Crystal & System & Theory & Remark & Isotropic ²⁹Si hyperfine coupling a [MHz] & Axial ²⁹Si hyperfine coupling b (A∥ = a + 2b) [MHz] \\
\hline
diamond cubic Si & ($\mathrm{Ga_{Si}}$ + $\mathrm{Zn_{Si}}$) complex, charge 0, spin 1/2, about Cs symmetry, nucleus: Si with 4 Si at 2.35 to 2.36 Å, 3.8 Å from the atom with the most spin, mean of 2 alike & r2SCAN on HSE06 geometries & probably depends on the cell's size; the isotropic part lacks core polarization & -8.50 & -3.45 \\